Relaxed structures from a DFT study of an O vacancy near the interface of Al2O3 on In0.5Ga0.5As(110)

They can include metastable forms and reference structures, such as a clean host or a free molecule. Learned potentials proposed many of the starting structures, and made any amorphous part.

A periodic cell (Al120As108Ga60H8In48O179, charge +1, net moment 1 μB), relaxed in HSE06:
523
Lattice="11.849 12.4576 0 -11.849 12.4576 0 0.4713 -0.3127 30.4117" pbc="T T T"
As 1.711 4.129 0.113
As 1.753 8.188 0.07
As 2.068 16.607 0.104
As 7.405 8.243 0.172
As -4.483 8.262 0.184
As 1.715 20.722 0.153
Ga 3.142 10.185 0.276
As -10.165 12.458 0.293
Ga 3.2 6.149 0.44
Ga 3.554 14.659 0.378
As -4.047 16.568 0.426
As 7.804 16.561 0.433
Ga 3.327 18.837 0.42
Ga -2.803 14.336 0.614
Ga -2.921 18.865 0.588
Ga -2.958 6.442 0.651
Ga -2.883 10.007 0.724
Ga 9.014 9.967 0.736
Ga 9.106 14.344 0.674
Ga -9.039 10.335 0.791
As 7.844 12.234 0.824
As -4.101 12.251 0.829
Ga -9.01 14.569 0.837
H -3.25 12.271 2.086
H 8.686 12.255 2.087
In 0.436 12.406 2.134
In 0.325 16.555 2.206
In 0.293 4.147 2.326
In 0.371 8.241 2.314
As 4.486 10.259 2.404
As -1.317 18.627 2.45
In 0.358 20.661 2.407
As -1.341 6.222 2.495
In -5.721 8.239 2.49
In 6.129 8.213 2.46
As -1.232 10.319 2.502
In -11.612 12.363 2.482
As -1.224 14.447 2.469
In -5.689 16.618 2.505
As -1.286 2.044 2.615
As 4.505 6.169 2.559
As -7.388 10.269 2.602
As -7.34 14.575 2.622
As 4.657 14.552 2.552
In 6.23 16.636 2.562
As 4.538 18.631 2.572
As -1.309 22.683 2.628
In 5.977 12.341 2.691
In -5.958 12.404 2.708
As 1.818 12.399 4.408
As 1.774 16.577 4.446
As 1.799 8.216 4.522
As -4.093 8.288 4.548
Ga 3.15 10.291 4.513
As 1.744 4.122 4.554
Ga 3.185 6.149 4.624
Ga -2.704 6.22 4.604
As 7.724 8.221 4.55
Ga 9.087 10.293 4.649
Ga -2.707 10.363 4.577
As -10.074 12.401 4.616
As -4.148 12.416 4.628
Ga -2.715 14.467 4.573
Ga 3.147 14.51 4.551
Ga 9.085 14.477 4.637
As -4.084 16.543 4.569
As 7.78 16.593 4.638
Ga -2.711 18.618 4.567
Ga 3.19 18.626 4.621
As 1.795 20.678 4.598
Ga -8.728 10.312 4.679
As 7.702 12.384 4.665
Ga -8.736 14.512 4.683
In 0.231 12.413 6.544
In 6.125 8.236 6.644
In -5.702 8.26 6.644
In 0.204 8.26 6.608
As 4.522 10.318 6.595
As -1.379 14.473 6.649
In 0.203 16.559 6.578
As -1.414 2.021 6.708
In 0.175 4.103 6.654
As -1.394 6.194 6.696
As 4.534 6.158 6.688
As -7.308 10.333 6.692
As -1.379 10.35 6.651
In -11.667 12.409 6.693
In -5.723 12.423 6.739
In 6.099 12.408 6.736
As -7.334 14.493 6.728
As 4.505 14.493 6.65
In -5.703 16.549 6.664
In 6.126 16.56 6.686
As -1.403 18.623 6.669
As 4.539 18.638 6.683
In 0.177 20.702 6.658
As -1.408 22.786 6.706
Ga 3.133 6.169 8.737
As 7.7 8.249 8.743
As -4.134 8.262 8.741
As 1.769 8.254 8.705
Ga -8.706 10.332 8.742
Ga -2.766 10.344 8.729
Ga 3.146 10.323 8.675
As 1.775 12.407 8.673
Ga -2.757 14.483 8.749
Ga 3.128 14.496 8.742
As 1.757 16.57 8.703
Ga 3.134 18.645 8.732
As 1.762 20.72 8.738
As 1.75 4.102 8.756
Ga -2.777 6.181 8.772
Ga 9.054 10.335 8.763
As -10.08 12.409 8.772
As -4.136 12.419 8.805
As 7.683 12.414 8.812
Ga -8.72 14.493 8.805
Ga 9.061 14.482 8.783
As -4.138 16.549 8.762
As 7.697 16.559 8.778
Ga -2.777 18.63 8.761
As 4.516 10.332 10.738
As 4.504 6.17 10.792
In -5.746 8.249 10.818
In 6.093 8.243 10.821
In 0.176 8.263 10.803
As -7.319 10.339 10.776
As -1.43 10.341 10.803
In 0.186 12.412 10.785
As -1.414 14.493 10.833
In -5.75 16.554 10.844
In 0.184 16.564 10.825
In 6.082 16.555 10.848
As 4.503 18.639 10.786
In 0.168 20.731 10.831
As -1.45 22.8 10.832
In 0.168 -0.045 10.855
As -1.438 2.03 10.862
In 0.173 4.093 10.863
As -1.421 6.177 10.858
In -5.758 12.437 10.882
In 6.069 12.432 10.885
As -7.366 14.493 10.892
As 4.465 14.494 10.852
As -1.421 18.64 10.852
Ga -8.655 10.339 12.844
Ga 3.186 10.331 12.819
Ga -2.889 10.361 12.825
Ga 8.942 10.36 12.846
Ga 3.139 18.651 12.844
As 1.788 4.099 12.938
Ga -2.822 6.175 12.925
Ga 3.14 6.18 12.85
As -4.202 8.24 12.93
As 7.632 8.239 12.941
As 1.782 8.266 12.866
As -10.075 12.381 12.931
As 1.772 12.38 12.884
Ga -2.818 14.499 12.909
Ga 9.006 14.491 12.924
As 1.786 16.57 12.913
Ga -2.815 18.646 12.93
As 1.783 20.736 12.887
As -4.216 12.459 12.987
As 7.605 12.452 12.998
Ga -8.709 14.465 13.006
Ga 3.129 14.47 12.974
As -4.201 16.578 12.959
As 7.629 16.572 12.963
As -7.224 10.414 14.85
As -1.381 2.062 14.931
In 0.121 8.328 14.902
As -1.553 10.301 14.852
As 4.584 10.405 14.854
In 0.031 12.356 14.853
In 11.865 12.354 14.881
As -1.359 14.527 14.921
In 0.136 20.808 14.936
As -1.567 22.757 14.873
In 0.207 4.113 15.021
As -1.403 6.183 14.978
As 4.393 6.175 14.975
In -5.817 8.227 15.021
In 6.013 8.232 15.032
In 5.993 16.549 15.046
In -5.836 16.555 15.045
In 0.212 16.588 15.006
As 4.395 18.64 14.965
As -1.396 18.664 14.99
As -7.374 14.465 15.149
As 4.45 14.462 15.133
In -5.572 12.472 15.289
In 6.24 12.462 15.292
Ga 2.619 6.459 16.702
Ga -8.76 10.338 16.73
Ga 3.029 10.301 16.73
Ga 2.628 18.915 16.697
Ga -2.895 10.284 16.937
Ga 8.922 10.289 16.942
As -10.207 12.369 16.919
As 1.617 12.361 16.928
As -3.957 16.364 16.927
As 7.869 16.357 16.927
Ga -2.845 6.069 16.983
Ga -9.036 14.493 17.028
Ga 2.795 14.486 17.023
Ga -2.846 18.546 16.994
As 1.376 8.487 17.122
As 1.435 20.978 17.138
As -4.275 8.105 17.174
As 7.544 8.116 17.198
Ga -2.33 14.337 17.198
Ga 9.478 14.317 17.192
As 1.48 4.256 17.329
As 1.477 16.718 17.318
As -4.007 12.477 17.433
As 7.797 12.463 17.443
H 3.975 10.385 18
H -7.788 10.492 17.981
H -4.751 16.453 18.21
H 7.081 16.464 18.212
O -1.534 9.965 18.335
O -1.563 22.424 18.341
O -1.122 2.756 18.415
O 3.576 6.65 18.355
O -1.1 15.238 18.443
O 3.576 19.065 18.354
O -1.925 5.514 18.853
O -8.465 13.91 18.922
O 3.357 13.9 18.926
O -1.913 18.002 18.858
Al -0.595 4.361 19.019
O -1.42 12.896 19.128
O 10.409 12.889 19.122
Al -0.581 16.852 19.062
O -6.871 16.525 19.181
O 4.964 16.49 19.189
Al -0.89 11.316 19.262
Al 10.943 11.314 19.26
Al -9.771 12.586 19.292
Al 2.063 12.593 19.311
Al 3.787 5.293 19.427
Al 3.769 17.71 19.428
Al 3.827 7.861 19.607
Al -4.836 8.421 19.637
O -6.716 8.994 19.591
Al 3.831 20.274 19.605
Al 6.991 8.457 19.672
O 5.124 9.048 19.666
O -3.831 9.851 19.719
O 0.76 23.615 19.746
Al -2.139 9.085 19.769
O 7.997 9.88 19.771
O 0.775 11.16 19.762
Al -2.165 21.555 19.776
O -3.116 7.636 19.899
O -3.146 20.115 19.905
Al -0.73 1.785 19.951
Al -0.736 14.253 19.975
Al -7.852 15.143 20.015
Al 3.983 15.111 20.033
O -5.614 11.557 20.073
O -8.681 11.252 20.247
O 6.219 11.58 20.179
O 1.07 1.347 20.267
O 2.773 4.091 20.252
Al -2.883 5.997 20.265
Al -7.022 10.592 20.321
O 3.171 11.287 20.304
O 1.061 13.797 20.312
O 2.752 16.513 20.26
Al -2.887 18.478 20.255
O 2.271 8.38 20.388
Al 4.815 10.623 20.442
O 0.704 18.155 20.449
O 2.264 20.804 20.371
O 0.735 5.725 20.478
O 5.875 14.726 20.485
O -5.946 14.762 20.489
Al 6.195 16.441 20.468
Al -5.64 16.481 20.462
Al 1.855 22.546 20.546
O -4.534 5.344 20.583
O 4.496 6.514 20.553
Al 1.864 10.114 20.594
O -4.533 17.845 20.563
O 4.483 18.925 20.558
O -0.933 3.581 20.693
O -0.588 8.529 20.729
O -0.969 16.053 20.724
O -0.614 20.966 20.715
O -1.811 10.708 20.814
O 10.025 10.713 20.827
Al -3.789 11.183 20.789
Al -5.583 13.118 20.782
Al 8.051 11.2 20.854
Al 6.273 13.129 20.9
Al 0.758 19.838 20.93
Al 0.776 7.398 20.952
O -3.856 12.963 21.143
O 8.012 12.983 21.182
O -5.193 7.917 21.413
Al 1.665 4.623 21.518
O 6.658 7.966 21.462
Al 1.637 17.06 21.511
Al 5.889 18.754 21.648
Al 5.89 6.342 21.659
O -1.231 13.679 21.74
O 10.649 13.657 21.731
O -8.347 14.603 21.693
O 3.493 14.563 21.721
Al 1.812 1.783 21.791
Al 1.795 14.217 21.844
O -2.025 5.913 21.874
O -2.056 18.376 21.877
Al -0.693 9.941 22.027
O 5.404 16.923 21.988
O -6.422 16.993 21.975
Al -0.698 22.393 22.009
O -6.907 10.16 22.102
O -6.683 12.844 22.077
Al -1.606 4.187 22.22
O 1.179 9.975 22.221
O 4.919 10.224 22.228
Al -1.694 16.637 22.235
O 1.153 22.404 22.168
O 5.24 12.874 22.257
Al -2.899 13.867 22.25
Al 9 13.863 22.28
O -4.13 10.462 22.416
O 1.102 3.199 22.522
O 7.648 10.527 22.506
O 1.083 15.654 22.54
Al -5.433 9.233 22.563
Al 6.379 9.253 22.629
O -3.172 15.601 22.62
O 8.762 15.611 22.626
O 0.527 19.524 22.742
O 2.602 5.424 22.778
O 0.547 7.083 22.761
O 2.589 17.863 22.755
Al -1.242 7.141 23.021
O -10.46 12.951 22.962
Al -7.077 14.41 23.002
Al -1.266 19.618 22.988
Al -0.468 12.896 23.12
Al 11.452 12.86 23.076
O 1.337 12.973 23.055
Al 4.721 14.442 23.077
O 5.141 6.63 23.227
O -1.435 8.869 23.242
Al -7.135 11.574 23.234
O 5.152 19.016 23.216
O -1.484 21.339 23.205
O -0.845 11.24 23.342
O 11 11.233 23.338
Al 4.306 5.037 23.397
Al 4.702 11.632 23.416
Al 4.273 17.454 23.411
O -0.735 4.362 23.731
O -2.938 12.884 23.725
Al 1.926 22.094 23.731
Al 1.942 9.663 23.791
O 8.88 12.893 23.764
O -0.802 16.817 23.758
O 2.847 20.609 23.847
O 2.834 8.167 23.898
O -5.45 14.401 23.88
O 6.476 14.505 23.854
Al 1.925 19.044 23.94
Al 1.919 6.605 23.953
Al -3.935 11.375 23.965
O -8.685 10.879 24.134
Al 7.885 11.387 24.066
Al -4.336 15.754 24.121
Al 7.645 15.833 24.104
O -7.611 15.862 24.063
O -5.753 8.705 24.193
O -5.638 11.667 24.18
O -7.79 13.177 24.183
O 3.925 13.233 24.249
O 4.219 15.845 24.16
Al 0.449 2.982 24.307
O 6.06 8.751 24.274
O 3.252 10.809 24.309
Al 0.424 15.492 24.314
O -0.685 1.537 24.391
O -0.725 14.052 24.426
Al 4.479 20.085 24.427
Al 4.46 7.66 24.49
O 6.168 11.743 24.466
Al -9.535 13.003 24.489
O -1.767 6.67 24.628
Al -1.164 10.041 24.643
Al 2.194 13.098 24.617
O -1.782 19.185 24.614
Al -1.172 22.473 24.625
O -5.024 17.194 24.686
O 6.923 17.222 24.713
O 3.551 18.455 24.946
O 0.654 22.111 24.919
O 2.029 2.219 24.963
O 3.573 6.029 24.964
O 0.678 9.715 24.987
O 8.797 10.245 25.023
O -3.02 10.275 24.971
O 1.935 14.765 25.084
Al 6.281 13.372 25.23
Al -2.428 13.74 25.245
Al -0.671 17.838 25.229
Al -0.659 5.301 25.277
Al -5.918 13.09 25.273
Al 9.529 13.738 25.261
O 0.857 6.367 25.419
O -3.122 15.371 25.365
O 8.797 15.364 25.386
O 0.863 18.799 25.398
Al -8.191 15.217 25.584
Al 3.658 15.151 25.714
O 0.208 3.812 25.873
Al -5.347 8.47 25.913
O -4.192 12.905 25.946
Al 6.487 8.491 25.979
Al -8.565 11.015 25.977
O -9.839 12.241 26.035
O 7.826 12.92 26.012
O -4.374 6.979 26.105
Al -2.629 6.993 26.147
O -7.079 8.169 26.134
Al 3.188 10.993 26.099
O 1.941 12.234 26.134
O -4.385 19.456 26.091
O 4.738 8.271 26.242
Al -2.633 19.453 26.158
O -6.955 11.459 26.294
O 5.228 14.272 26.333
Al -5.076 17.76 26.315
O -1.137 10.293 26.418
O -6.864 14.252 26.351
Al 6.801 17.739 26.355
O -1.11 22.717 26.393
Al 3.723 5.578 26.68
O -1.711 18.038 26.713
Al 3.742 18.047 26.676
O 2.961 3.954 26.753
O -1.73 5.592 26.762
Al 0.579 9.927 26.85
Al 8.961 10.048 26.83
Al -2.933 10.07 26.788
O 2.487 22.152 26.82
Al 0.627 22.343 26.776
O -4.769 9.79 26.921
O -1.849 13.852 26.887
O 10.067 13.864 26.921
O 3.083 16.4 26.879
O 2.44 9.674 26.978
O 7.036 9.81 27.009
O 4.529 11.624 26.963
O 5.316 5.511 27.119
O 5.335 17.944 27.137
Al 1.118 6.787 27.166
Al -2.97 15.511 27.164
Al 8.923 15.461 27.207
Al 1.151 19.173 27.179
Al 1.289 3.642 27.269
O -2.463 8.336 27.266
O -2.452 20.78 27.298
O 2.865 19.403 27.447
O 2.833 6.915 27.455
O 7.595 16.643 27.542
O -4.226 16.748 27.507
Al 3.687 21.004 27.528
O 0.224 8.234 27.599
O 0.276 20.673 27.569
Al 3.632 8.513 27.674
Al -6.141 10.716 27.681
Al -3.99 12.783 27.709
O 0.921 1.952 27.833
Al -10.122 12.744 27.818
Al 7.951 12.723 27.789
O 3.155 13.944 27.786
Al 5.707 10.655 27.901
Al 1.685 12.774 27.941
Al 4.895 13.429 27.909
O 0.714 17.673 27.939
O 0.683 5.234 27.96
O -2.86 11.442 27.971
O 0.418 11.43 28.023
O 9.087 11.399 28.019
O 0.818 14.384 28.028
O 0.487 23.871 27.96
Al -6.926 13.642 28.086
O -8.485 12.968 28.218
Al 2.204 15.537 28.185
Al -0.777 1.836 28.27
O -1.501 3.473 28.349
Al -1.049 5.172 28.347
O -5.617 12.311 28.295
Al -0.883 14.325 28.254
O -3.9 14.427 28.266
O 7.998 14.369 28.325
O -1.58 15.949 28.314
Al -0.967 17.596 28.282
O 6.341 12.242 28.389
O -7.16 9.576 28.482
Al -1.272 8.219 28.607
Al -1.2 20.644 28.606
O 4.665 9.495 28.755
Al 10.742 11.43 28.814
Al -1.226 11.46 28.765
Al 6.867 15.612 28.934
Al -4.97 15.749 28.888
O -6.489 14.99 29.065
O 5.354 14.681 29.187
O -1.388 6.572 29.337
O -1.374 18.988 29.3
O -1.33 9.784 29.455
O -1.254 13.14 29.493
O 10.711 13.125 29.511
O -1.235 22.204 29.483
H 4.78 5.808 29.734
H 4.908 18.534 29.723
As 2.652 12.204 30.329
